| Formula | Symmetry | Theory | Remark | net magnetic moment μ [μB/atom] |
|---|---|---|---|---|
| TmCoC2 | Amm2 | r²SCAN | 4f moments left out | 0.00 |
| SrCa2P2 | Pnma | r2SCAN+rVV10 | - | 0.00 |
| MgIn2GeN4 | I-42m | HSE06 | - | 0.00 |
| TiSb | P213 | r²SCAN | - | 0.00 |
| tetragonal In2S3 | - | r²SCAN | - | 0.00 |
| Pd4CuSb | Cmmm | r²SCAN | - | 0.00 |
| beta-MgSO4 | - | r²SCAN | - | 0.00 |
| In11Sb3O24 | P1 | r²SCAN | - | 0.00 |
| Cu2HgGeS4 | Pc | HSE06 | - | 0.00 |
| Ag2HgSiO4 | I-4 | HSE06 | - | 0.00 |
| Sc3MgN | Pm-3m | r²SCAN | - | 0.00 |
| BaZnBiAs | I4/mmm | r2SCAN+rVV10 | - | 0.00 |
| La2FeC | Immm | r2SCAN+rVV10 | - | 0.00 |
| Ag4Bi2O5 | Pnna | r²SCAN | - | 0.00 |
| PbCu7In8Te16 | I-4 | HSEsol | - | 0.00 |
| SmCrGeO5 | Pbam | r2SCAN+U | 4f moments left out | 0.00 |
| YScAl | Cmcm | r2SCAN+rVV10 | - | 0.00 |
| Bi3SbO7 | P-1 | HSE06 | - | 0.00 |
| HfIn | P4/mmm | r²SCAN | - | 0.00 |
| zircon-type NdVO4 | - | r2SCAN+rVV10 | 4f moments left out | 0.00 |
| CsTaWO6 | Imma | r²SCAN | - | 0.00 |
| Y3SnTe2 | C2/c | r²SCAN | - | 0.00 |
| ZrMo2O8 | P-3m1 | optB86b-vdW | - | 0.00 |
| Bi31CoO32Se16 | P4mm | r²SCAN | the magnetic order is undecided | 0.04 |